PdCu(112̄0) slab (R3̄m), 9.4 Å thick film by HSE06 -> workfunction 4.62 eV
VMoAs₄(010) slab (Cm), 8.2 Å thick film by PBEsol -> workfunction 4.67 eV
NbSe₅, substitutional Br on the Se site (next to 1 Nb and 2 Se) in a sheet, 1 in every 30 substituted by PBEsol -> workfunction 4.26 eV
Y₂ZrAs₃(110) slab (I4/mmm), 5.6 Å thick film by HSEsol -> workfunction 3.50 eV
Rh5Al (P4/mmm), (101) surface, 10.6 Å film by r2SCAN+SOC -> workfunction 4.53 eV
LaCuCoP₂(100) slab (I4̄m2), 7.9 Å thick film by HSE06 -> workfunction 3.86 eV
SrCa₂Au₃(110) slab (P4/mmm), 10.3 Å thick film by PBEsol -> workfunction 2.72 eV
CoNi₂Al₄(0001) slab (R3̄m), 6.5 Å thick film by rev-vdW-DF2 -> workfunction 4.61 eV
Fe₂AgS₃, thin film exposing the (001) face, with a thickness of about 11 Å by LDA (remark: doubtful) -> workfunction 5.34 eV
Ta₃Mo(100) slab (I4/mmm), 11.5 Å thick film by PBEsol -> workfunction 4.78 eV
Fe₃PtNi₃(100) slab (I4mm), 6.4 Å thick film by r2SCAN+rVV10 (remark: doubtful: the cell's symmetry or starting geometry may have kept it from a lower structure) -> workfunction 4.39 eV
BaZn(110) slab (Pm3̄m), 16.9 Å thick film by PBEsol -> workfunction 2.55 eV
Ir2Ni5Ga (Fmmm), (110) surface, 10.4 Å film by vdW-DF2 -> workfunction 5.43 eV
Sc4Ru3Fe (I4/mmm), (100) surface, 6.7 Å film by PBEsol -> workfunction 4.23 eV
CaNiPN(100) slab (P4/nmm), 9.0 Å thick film by LDA -> workfunction 3.51 eV
HfZr5Ru4 (P4/mmm), (110) surface, 4.6 Å film by PBEsol -> workfunction 3.97 eV
Pd₈AuIn₂(001) slab (C2/m), 12.1 Å thick film by r²SCAN -> workfunction 4.42 eV
Hf2CuSi4 (Cmcm), (001) surface, 9.1 Å film by r²SCAN -> workfunction 4.46 eV
WSnS₄ (Cm), 2D form, 2 layers thick by rMS-RPBEl -> workfunction 5.80 eV
ZrAuGa, (11-20) film, about 9 Å thick by SOGGA -> workfunction 4.50 eV
Fe2PtAu, (110) film, about 8 Å thick, with Li for the outermost Au by PBEsol -> workfunction 4.14 eV
LaYRuCu(110) slab (F4̄3m), 4.9 Å thick film by WC -> workfunction 1.98 eV
Ta₄Mo₅(110) slab (I4/mmm), 6.8 Å thick film by r2SCAN+SOC -> workfunction 4.76 eV
TaAl₆, thin film exposing the (101) face, roughly 8 Å in thickness, a {771} face of the cubic parent, outermost aluminum substituted with copper by HSEsol -> workfunction 4.24 eV